DFT results

intermetallic Ni2Ga in #194 by DFT-PBE → volume 12 Å³/atom
Ge3Hf3N8 in #6 by DFT-HSE06 → calculated smallest direct gap 2.747 eV
ordered Mg0.25Zn0.75O in #156, -3.6% isotropic strain within the (0001) plane by RPBE (remark: doubtful: the differences between the cells may be largely numerical noise or rounding) → mean electron mass 0.25 m_e
WHf3O8 in C2/m by MACE-MPA-0 (machine-learned potential) → bulk modulus 206 GPa
paraelectric LiNbO3 in R-3c by rSCAN (remark: doubtful: it includes the strain energy of another functional's geometry) → energy of formation -2.7 eV/atom; vs experimental value: LiNbO3 (hexagonal, R3c): formation enthalpy -2.8299 eV/atom (298 K)
intermetallic LiNiAl2 in #225, at 8 GPa by WC → volume 12 Å³/atom
bismuth ruthenium titanium oxide BiRuTi2O6 in #146 by SevenNet-0 (machine-learned potential) → lowest optical phonon at the zone centre (negative if imaginary) 77.21 cm⁻¹
LiZnPSe4 in #82 by PET-MAD-S 1.6 (machine-learned potential) → shear modulus (Hill average) 15.54 GPa, Young's modulus (Hill average) 39.34 GPa, elastic constant C11 46.22 GPa, elastic constant C12 12.42 GPa, elastic constant C13 23.75 GPa, elastic constant C33 40.82 GPa